Formula	Symmetry	Case	Method	Remark	Result
beta-ZrSi	Cmcm	Co substituting for Si, 1 in 12	r2SCAN meta-GGA	-	unit-cell edge length a 3.793 Å; cell length b 9.937 Å; cell parameter along the c axis 3.743 Å; average of the 9 shortest interatomic distances from the doping site 2.658 Å; volume change per atom 0.086 %
TiTaMn4	F-43m	Mg substituting for Mn, 1 in 16	r2SCAN meta-GGA	doubtful: the cells may be in different spin or electronic states, so their differences needn't come from the stated change	unit-cell edge length a 6.974 Å; average of the 6 shortest interatomic distances from the doping site 2.518 Å; volume change per atom 6.211 %
Fe2CoGaC	P2/m	B_C, site fraction 1/6	r2SCAN meta-GGA	-	unit-cell edge length a 3.794 Å; cell length b 3.794 Å; cell parameter along the c axis 3.792 Å; average of the 6 shortest interatomic distances from the doping site 1.932 Å; volume change per atom 0.670 %
Ti5In2N3	R-3m	Zn substituting for In, 1 in 8	r2SCAN meta-GGA	-	unit-cell edge length a 3.053 Å; cell parameter along the c axis 49.09 Å; average of the 12 shortest interatomic distances from the doping site 2.993 Å; volume change per atom -0.885 %
wurtzite ZnSe	-	W_Zn, site fraction 1/18	r2SCAN meta-GGA	-	unit-cell edge length a 4.002 Å; cell parameter along the c axis 6.631 Å; average of the 4 shortest interatomic distances from the doping site 2.538 Å; volume change per atom 1.049 %
Mn2Fe2Co	Cm	-	GGA-PBEsol	-	unit-cell edge length a 4.196 Å; cell length b 2.420 Å; cell parameter along the c axis 10.00 Å; calculated density 9.265 g cm⁻³; mean nearest-neighbour (NN) spacing 2.392 Å; average bond length from Co to its 12 closest atoms 2.431 Å
Ba2CaAl2P4	C2/m	Sr_Ba, 25% Sr substitution	HSE06 hybrid DFT	-	unit-cell edge length a 15.59 Å; cell length b 4.004 Å; cell parameter along the c axis 7.549 Å; average of the 14 shortest interatomic distances from the doping site 3.564 Å; volume change per atom -1.523 %
Zn8S4Se3Te	P3m1	-	r2SCAN meta-GGA	-	unit-cell edge length a 3.948 Å; cell parameter along the c axis 25.84 Å